Calculated properties

ordered Ga0.5Al0.5N (R3m), +1% axial strain in the [11-20] direction by PBEsol => volume 11.0 Å³/atom
Zr3N (R-3c) by rSCAN => density of states within about 0.2 eV of the Fermi level 0.761 states/eV per atom
ordered NaAl0.5Ga0.5S2 (I-42m) by vdW-DF-C09 => lowest optical phonon at the zone centre (negative if imaginary) 85.59 cm⁻¹
CuMn2InS4 (I-42m), at the lattice parameters of CuMn2InSe4 by PBEsol (remark: without LO-TO splitting) => top optical phonon 258 cm-1
BaCa4Cd (P4/mmm), (001) plane strained biaxially by -1.5% by PET-OMAD-S (machine-learned potential) => lowest optical phonon at the zone centre (negative if imaginary) 34.97 cm⁻¹
Ag3Pt5 (Amm2) by r²SCAN => lowest optical phonon at the zone centre (negative if imaginary) 47.39 cm⁻¹
Be4TeO7 (F-43m) by B1WC => calculated band gap 3.22 eV
SrMgSe2 (R-3m) by PET-OMat-S (machine-learned potential) => elastic constant C44 30.52 GPa, Poisson's ratio (Hill average) 0.268, longitudinal speed of sound in a polycrystal 4.403 km/s, transverse speed of sound in a polycrystal 2.479 km/s, elastic Debye temperature 278.0 K